At the DD-r2SCAN level, a H interstitial neighboring an As-on-N substitution in alpha-gallium nitride (in its lowest form at each charge) (remark: not checked against measurements) shows a min eig(Pij), elastic dipole tensor, q = -1, EF − E_VBM = 0 (positive for expansion) of 25.0 eV, an intermediate principal component of the defect elastic dipole in charge state -1, Fermi energy at the valence-band maximum, positive for a defect that expands the host of 25.0 eV and a largest elastic dipole eigenvalue at charge -1, Fermi energy at the valence-band maximum (positive if the lattice expands) of 31.8 eV.
At the DD-r2SCAN level, a vacancy neighboring a substitutional As impurity in silicon-I (in its lowest form at each charge) (remark: the spin is unsure) shows a min eig(Pij), elastic dipole tensor, q = -1, EF − E_VBM = 0 (positive for expansion) of -27.8 eV, an intermediate principal component of the defect elastic dipole in charge state -1, Fermi energy at the valence-band maximum, positive for a defect that expands the host of -8.3 eV and a largest elastic dipole eigenvalue at charge -1, Fermi energy at the valence-band maximum (positive if the lattice expands) of -2.9 eV.
According to HSE06, B on Al's site next to O on N's site in wurtzite AlN in P63mc (in its lowest form at each charge) (remark: not checked against measurements) has a min eig(Pij), elastic dipole tensor, q = -1, EF − E_VBM = 0 (positive for expansion) of -11.3 eV, an intermediate principal component of the defect elastic dipole in charge state -1, Fermi energy at the valence-band maximum, positive for a defect that expands the host of -7.9 eV and a largest elastic dipole eigenvalue at charge -1, Fermi energy at the valence-band maximum (positive if the lattice expands) of 8.4 eV.
According to HSE06, a Co interstitial in corundum (alumina) (in its lowest form at each charge) (remark: the supercell may bias an open shell's anisotropy; not checked against measurements) has a min eig(Pij), elastic dipole tensor, q = +1, EF − E_VBM = 0 (positive for expansion) of 10.9 eV, an intermediate principal component of the defect elastic dipole in charge state +1, Fermi energy at the valence-band maximum, positive for a defect that expands the host of 10.9 eV and a largest elastic dipole eigenvalue at charge +1, Fermi energy at the valence-band maximum (positive if the lattice expands) of 26.4 eV.
At the HSE06 level, a Cu-on-Si substitution in sinoite (disilicon dinitride oxide) (in its lowest form at each charge) (remark: not checked against measurements) shows a min eig(Pij), elastic dipole tensor, q = -3, EF − E_VBM = 0 (positive for expansion) of 10.7 eV, an intermediate principal component of the defect elastic dipole in charge state -3, Fermi energy at the valence-band maximum, positive for a defect that expands the host of 16.4 eV and a largest elastic dipole eigenvalue at charge -3, Fermi energy at the valence-band maximum (positive if the lattice expands) of 20.4 eV.
According to PBEsol, a Mg interstitial in HZO (HfZrO4) in Pc, #7 (an ordered alloy, in the lowest form on its migration path) (remark: a rival form or path lies close; not checked against measurements) has a min eig(Pij), elastic dipole tensor, q = +2, EF − E_VBM = 0 (positive for expansion) of 12.5 eV, an intermediate principal component of the defect elastic dipole in charge state +2, Fermi energy at the valence-band maximum, positive for a defect that expands the host of 14.6 eV and a largest elastic dipole eigenvalue at charge +2, Fermi energy at the valence-band maximum (positive if the lattice expands) of 28.4 eV.
At the r2SCAN level, a H interstitial in ferroelectric orthorhombic hafnium oxide (in the lowest form on its migration path) (remark: not checked against measurements) shows a min eig(Pij), elastic dipole tensor, q = -1, EF − E_VBM = 0 (positive for expansion) of -0.7 eV, an intermediate principal component of the defect elastic dipole in charge state -1, Fermi energy at the valence-band maximum, positive for a defect that expands the host of 6.7 eV and a largest elastic dipole eigenvalue at charge -1, Fermi energy at the valence-band maximum (positive if the lattice expands) of 9.2 eV.
According to HSE06, a P-on-Si substitution neighboring an O-on-N substitution in β-silicon nitride in P63/m, #176 (in its lowest form at each charge) (remark: not checked against measurements) has a min eig(Pij), elastic dipole tensor, q = -2, EF − E_VBM = 0 (positive for expansion) of 5.0 eV, an intermediate principal component of the defect elastic dipole in charge state -2, Fermi energy at the valence-band maximum, positive for a defect that expands the host of 7.7 eV and a largest elastic dipole eigenvalue at charge -2, Fermi energy at the valence-band maximum (positive if the lattice expands) of 13.2 eV.
At the DD-r2SCAN level, an O interstitial in 4H-silicon carbide in P63mc, #186 (in its lowest form at each charge) (remark: not checked against measurements) shows a min eig(Pij), elastic dipole tensor, q = -2, EF − E_VBM = 0 (positive for expansion) of 11.3 eV, an intermediate principal component of the defect elastic dipole in charge state -2, Fermi energy at the valence-band maximum, positive for a defect that expands the host of 11.3 eV and a largest elastic dipole eigenvalue at charge -2, Fermi energy at the valence-band maximum (positive if the lattice expands) of 22.2 eV.
At the r2SCAN level, interstitial O in wurtzite zinc oxide in P63mc, #186 (in its lowest form at each charge) (remark: not checked against measurements) shows a lowest principal elastic dipole moment at charge 0 (positive sign: defect expands the lattice) of 8.9 eV, an intermediate eigenvalue of the elastic dipole tensor in charge state 0 (positive for lattice expansion) of 9.2 eV and a highest principal component of the elastic dipole tensor, P_max (charge state 0, positive for expansion of the host) of 12.2 eV.
At the DD-r2SCAN level, a N-on-O substitution neighboring an As-on-Si substitution in alpha-quartz silica (in its lowest form at each charge) (remark: the supercell may bias an open shell's anisotropy; not checked against measurements) shows a min eig(Pij), elastic dipole tensor, q = +1, EF − E_VBM = 0 (positive for expansion) of -2.4 eV, an intermediate principal component of the defect elastic dipole in charge state +1, Fermi energy at the valence-band maximum, positive for a defect that expands the host of -1.1 eV and a largest elastic dipole eigenvalue at charge +1, Fermi energy at the valence-band maximum (positive if the lattice expands) of 0.6 eV.
At the DD-r2SCAN level, W on Ga's site in beta-Ga2O3 in C2/m (in its lowest form at each charge) (remark: the supercell may bias an open shell's anisotropy; not checked against measurements) shows a min eig(Pij), elastic dipole tensor, q = +2, EF − E_VBM = 0 (positive for expansion) of 3.3 eV, an intermediate principal component of the defect elastic dipole in charge state +2, Fermi energy at the valence-band maximum, positive for a defect that expands the host of 8.4 eV and a largest elastic dipole eigenvalue at charge +2, Fermi energy at the valence-band maximum (positive if the lattice expands) of 8.5 eV.